Calculated properties

Ca3 Li4 N6 Si2 [C2/c, #15] / r²SCAN / formation energy: -1.15 eV per atom
Cu3 Ga4 Se8 [Pm, #6] / r²SCAN+rVV10 / formation energy: -0.55 eV per atom